[r2SCAN+U] MnO2 [Pbcn]: conduction-band effective mass = 1.10 m_0
[r²SCAN] Sr₂Cu₂US₅ [C2/m, No. 12]: conduction-band effective mass = 3.70 m_0
[r²SCAN] Bi₃CmO₆ [R3, No. 146]: conduction-band effective mass = 1.00 m_0
[r2SCAN+rVV10] C9H11FN6O2 [P-1]: conduction-band effective mass = 4.10 m_0
[r²SCAN] Na₃(CO₃)F [R3̄c, No. 167]: conduction-band effective mass = 0.60 m_0
[r²SCAN] BaCaGeO₄ [P2₁/m, No. 11]: conduction-band effective mass = 0.48 m_0
[r2SCAN+rVV10] Rb₂NaBAs₂ [C2/m, No. 12]: conduction-band effective mass = 0.60 m_0
[r2SCAN+rVV10] Sn(HF₂)F₃ [C2/c, No. 15]: conduction-band effective mass = 0.68 m_0
[r2SCAN+rVV10] NaInI₂ [R3m, No. 160]: conduction-band effective mass = 0.85 m_0
[r2SCAN+rVV10] Tl₃NpSb₃S₈ [R3̄m, No. 166]: conduction-band effective mass = 0.21 m_0
[r2SCAN+U] Mg₂FeTa₂O₈ [C2/c, No. 15]: conduction-band effective mass = 2.80 m_0
[r²SCAN] Dy₂Zn(SO₄)₂(TeO₃)₂ [P1̄, No. 2]: conduction-band effective mass = 2.70 m_0
[r²SCAN] CuMoO₃F₂ [P2₁/m, No. 11]: conduction-band effective mass = 16.00 m_0
[r²SCAN] Nd₂ZrSe₅ [Pnma, No. 62]: conduction-band effective mass = 0.68 m_0
[r2SCAN+rVV10] K₂TeBr₄ [I4/mmm, No. 139]: conduction-band effective mass = 0.61 m_0
[r²SCAN] ZnVAsO₆ [P3̄1c, No. 163]: conduction-band effective mass = 1.10 m_0
[r²SCAN] HgGa4As4S [R3m]: conduction-band effective mass = 0.06 m_0
[r2SCAN+rVV10] ordered Cd₀.₂Zn₀.₈Te [P3m1, No. 156]: conduction-band effective mass = 0.13 m_0
[r²SCAN] RbNaSnF6 [P-31c]: conduction-band effective mass = 0.74 m_0
[r2SCAN+U] Na2Ni(CO3)2 [R-3]: conduction-band effective mass = 4.30 m_0
[r2SCAN+rVV10] Li₃Ca₃Bi₂Sb [P6̄2m, No. 189]: conduction-band effective mass = 0.27 m_0
[r2SCAN+U] Ra₂NiF₆ [I4/mmm, No. 139]: conduction-band effective mass = 7.10 m_0
[r2SCAN+rVV10] AlSe₂ [C2/m, No. 12]: conduction-band effective mass = 0.33 m_0
[r2SCAN+U] HgCrF₅ [C2/c, No. 15]: conduction-band effective mass = 0.71 m_0
[r2SCAN+rVV10] Ba₁₁InAs₉ [Iba2, No. 45]: conduction-band effective mass = 2.00 m_0
[r2SCAN+U] Rb₃CoO₃ [P6₃/m, No. 176]: conduction-band effective mass = 0.59 m_0
[r²SCAN] Ca2Cu2ZrS5 [C2/m]: conduction-band effective mass = 0.50 m_0
[r²SCAN] Aurivillius-phase SrBi₂Nb₂O₉ [Cmc2₁, No. 36]: conduction-band effective mass = 0.98 m_0
[r2SCAN+U+rVV10] FeOBr [Pmmn, No. 59]: conduction-band effective mass = 2.70 m_0
[r2SCAN+rVV10] K₂NaInI₄ [P2/m, No. 10]: conduction-band effective mass = 0.57 m_0
[r²SCAN] HgAl₄O₇ [C2/c, No. 15]: conduction-band effective mass = 0.50 m_0
[r²SCAN] CsAuF₆ [R3̄, No. 148]: conduction-band effective mass = 9.90 m_0